First-principles data

[PBEsol] Sr₂FeWSe₆ [Fm3̄m, #225]: mean density of states in a window of roughly ±0.2 eV centred on EF = 0.799 states/eV per atom, spin polarization near the Fermi level = -12.01 %, largest single-site spin moment (m_max) = 3.000 Bohr magnetons
[PBEsol] FeCo₄Mn [P6/mmm, #191]: mass per unit volume = 8.783 g/cm3, average nearest-neighbor distance = 2.328 Å, lattice parameter a = 3.986 Å, cell parameter along the c axis = 4.762 Å, average distance from the Mn site to its 14 nearest neighbors = 2.561 Å